DFT results

Compound & Symmetry & Case & Method & Remark & Work-function shift Δφ with respect to the clean surface [eV] \\
\hline
Cu & Fm-3m, #225 & Mo impurity on the (100) surface, Mo atom adsorbed at the step, Mo–Mo spacing 7.6 Å along it, steps running along [011] between 11.4 Å terraces on non-reconstructed vicinal (9 -1 1) & PBEsol & converged only to about 0.04 eV & -0.28 \\
Mo & Im-3m, #229 & atomic carbon adsorbed on the (110) surface, (5 4 -1) vicinal slab, no reconstruction, steps ∥ [1-11], terraces 11.5 Å across, 1 C/8.1 Å of step, step adsorption with Mo coordination of 1 (step edge), 1 (terrace) and 2 (step foot) & PBEsol & converged only to about 0.04 eV & 0.07 \\
Ru & P6₃/mmc, #194 & Mo impurity on the (0001) surface, Mo adsorbed in an hcp hollow on the terrace, one atom per 8.1 Å of close-packed B-type step ({111}-like microfacet), unreconstructed stepped (01-19) surface, alternating A- and B-type steps, average terrace width 10.5 Å & PBEsol & converged only to about 0.04 eV & -0.29 \\
Ni & Fm-3m, #225 & Cd impurity on the (111) surface, stepped (557) surface, no reconstruction, close-packed A steps separated by 12.0 Å terraces, one topmost-layer Ni replaced by Cd every 7.3 Å along the bottom of the step & PBEsol & converged only to about 0.04 eV & -0.01 \\